Calculations on an osmium substitutional on titanium (Os$_{Ti}$) in tetragonal strontium titanate (I4/mcm, #140) (charge +3, spin 1/2, about C1 symmetry, nucleus: Sr with 12 O at 2.67 to 2.89 Å, 3.45 Å from the atom with the most spin, mean of 2 alike) with PBEsol on HSE06 geometries (remark: some of the distortion may be the host's own) yield a ⁸⁷Sr quadrupolar coupling constant C$_{Q}$ of 17.0 MHz and an atomic spin population (Voronoi partitioning) of 0.002 electrons. Calculations on a strontium substitutional on aluminum (Sr$_{Al}$) in wurtzite aluminum nitride (P6$_{3}$mc, #186) (charge 0, spin 1/2, about Cs symmetry, nucleus: Sr with 5 N at 2.28 to 2.95 Å, part of the defect, 2.28 Å from the atom with the most spin) with PBEsol on HSE06 geometries yield a ⁸⁷Sr quadrupolar coupling constant C$_{Q}$ of 65.9 MHz and an atomic spin population (Voronoi partitioning) of 0.056 electrons. With r2SCAN on HSE06 geometries, we obtain for Cl on O's site next to Sr on Zr's site in monoclinic ZrO2 (P21/c) (charge -2, spin 1/2, on the O site with 3 Zr at a mean 2.09 Å, about C1 symmetry, nucleus: Sr with 6 O at 2.28 to 2.52 Å and 1 Cl at 2.74 Å, part of the defect, 3.64 Å from the atom with the most spin) a ⁸⁷Sr quadrupolar coupling constant C$_{Q}$ of 58.0 MHz and an atomic spin population (Voronoi partitioning) of 0.001 electrons.